Within PBEsol, the point defect Vac_Y^× (site 3 of 4) in ordered Y3Sc0.5Ga0.5N4 (P2/m, No. 10) (32 atoms per supercell) (remark: doubtful) is found to have a total spin magnetic moment of the cell of 0.259 μB and a largest single-site spin moment (m_max) of 0.061 μB. AgY4La(101) (P4/mmm, No. 123) (10.4 Å thick layer) was studied in HSE06 (remark: doubtful: it includes the strain energy of another functional's geometry), where its E_surf equals 1.0 J m-2. Fe3Zr2Si(10-10) (P63/mmc, No. 194) (8.5 Å thick layer) was studied in HSE06, where its magnetic moment equals 1.1 μB/atom. The point defect Bi_Nb in A15 AuNb3 (site fraction 1/24) was studied in r2SCAN+D3(BJ)-ATM, where its density of states within about 0.4 eV of the Fermi energy equals 1.015 states/eV per atom. A neutral Pb vacancy in BaPb2S3 (P-3m1) (24-atom cell, from the pure elements) was studied in PET-OMat-S (machine-learned potential), where its ΔEf equals 2.7 eV. A sheet of HgGaTeI (P3m1) (3 layers) was studied in HSE06+D3, where its energy of cleavage equals 0.2 J m-2. Within HSE06, a neutral In interstitial in La9In3O2 (P-3m1) (28-atom cell, from the pure elements) (remark: doubtful: it includes the strain energy of another functional's geometry) is found to have a ΔEf of 2.0 eV. The point defect Vac_Al^× in Al2CoFe (P4/mmm, No. 123) ((001) biaxial strain ε = +2.25%, 32-atom cell, relative to the pure elements) was studied in PBEsol, where its ΔEf equals 3.6 eV. A neutral Al vacancy (11-fold site) in Mn2Al5 (R-3m) (28-atom cell) was studied in MGGAC (remark: doubtful), where its spin polarisation in the vicinity of the Fermi level equals -52.42 %, its total spin magnetic moment of the cell equals 18.43 μB and its largest single-site spin moment (m_max) equals 2.840 μB. In6Mg2Sr(100) (Immm, No. 71) (8.9 Å thick layer) was studied in HSE06, where its workfunction equals 3.8 eV. Within mBJ, Al4Sc3LaO12 (Im-3m, No. 229) is found to have a harmonic mean of the directional hole effective masses of 0.807 m₀. Within BEEF-vdW, a neutral Ta vacancy (next to 3 Mo, 4 Si and 8 Ta) in Ta3MoSi2 (Fmm2) (36-atom cell, from the pure elements) (remark: doubtful: it includes the strain energy of another functional's geometry) is found to have a ΔEf of 3.2 eV. Within mBEEF, CuPt7 (Fm-3m, No. 225) is found to have a density of states within about 0.4 eV of the Fermi energy of 1.050 states/eV per atom. The point defect Te_Sn^× (next to 5 S and 1 Te) in ordered SnPtS3.5Te0.5 (Cm, No. 8) (relative to the pure elements, supercell of 24 atoms) was studied in r2SCAN, where its ΔEf equals 2.0 eV. Within PBEsol, a neutral Al-on-As antisite (next to 2 Al and 2 Ga) in Ga4AlP3As2 (Cm) (30-atom cell) (remark: doubtful) is found to have a total spin magnetic moment of the cell of 0.297 μB and a largest single-site spin moment (m_max) of 0.040 μB. A thin film exposing the (100) face of Ir2SrSi2 (around 8 Å in thickness, indices relative to the ordered structure's axes, outermost Ir exchanged for Ni) was studied in HSE06, where its theoretical band-gap energy equals 0.0 eV. Within r2SCAN, the point defect Vac_Zn^× in Zn2NiRh (Fm-3m, No. 225) (32 atoms per supercell) is found to have a mean outward relaxation of the nearest neighbours around the defect of -0.053 Å and a maximum host-atom displacement of 0.076 Å. Within SG4, Sb3Se2 (C2/m, No. 12) is found to have an atomic volume of 27 Å^3/atom. The (100) surface of CsK2AsO4 (I-42m) (9.6 Å film) was studied in HSE03, where its theoretical lowest direct bandgap equals 4.100 eV. Within BEEF-vdW, Sn3ScMg2(010) (Cmmm, No. 65) (21.4 Å thick layer) is found to have a density of states within about 0.2 eV of the Fermi energy of 0.524 states/eV per atom. Within HSE06, ScAsTe (Pnma, No. 62) is found to have an atomic volume of 22 Å^3/atom. Within r2SCAN, vanadium on the Ge site in rutile GeO2 (P42/mnm, No. 136) (site fraction 1/8) (remark: doubtful) is found to have a substitution energy of -2.4 eV. A two-dimensional (2D) nanosheet of Sb3AsS6 was studied in PBEsol, where its unit-cell parameter a equals 3.739 Å, its b-axis length equals 9.957 Å and its vertical distance between the top and bottom atoms equals 5.298 Å. Within HSE12s, ordered Hg0.25Zn0.75S0.25Te0.75 (P3m1, No. 156) is found to have a theoretical lowest direct bandgap of 0.549 eV and a harmonic mean of the directional hole effective masses of 0.251 m₀. The point defect Mg_In (next to 12 In) in In7Y (Fm-3m, No. 225) (site fraction 1/28) was studied in HSE06, where its density of states within about 0.4 eV of the Fermi energy equals 0.420 states/eV per atom. Within r2SCAN, the (010) surface of ScTi2N2 (Immm) (10.3 Å film) is found to have a mean NN distance of 2.072 Å, a film thickness t from the outermost nuclear positions of 8.406 Å and a shortest interatomic distance of 1.988 Å. Within r2SCAN+SOC, Sn2In4Ag3Au3Pd3 (R3, No. 146) (remark: doubtful: it includes the strain energy of another functional's geometry) is found to have an E_f of -0.2 eV atom⁻¹. Within PBEsol, the point defect Sb_Ir in Al3Ir (P63/mmc, No. 194) (Sb doping level: 25%) is found to have a density of states within about 0.4 eV of the Fermi energy of 0.270 states/eV per atom. The (001) surface of IrRh2 (I41/amd) (11.4 Å film) was studied in optB88-vdW, where its workfunction equals 5.3 eV. Within vdW-DF-cx, RhKRb2Cl6(11-20) (P-3m1, No. 164) (10.5 Å thick layer) is found to have a CBM depth below vacuum of 4.1 eV. A two-dimensional (2D) nanosheet of NbSeTe (R3m, No. 160) (N = 3 layers) was studied in LDA, where its density of states within about 0.2 eV of the Fermi energy equals 0.996 states/eV per atom. Within MACE-MPA-0 (machine-learned potential), AgPd2Ti2 (P4/mbm, No. 127) is found to have a lowest ω_opt(Γ) (< 0 if imaginary) of 55.70 cm^-1.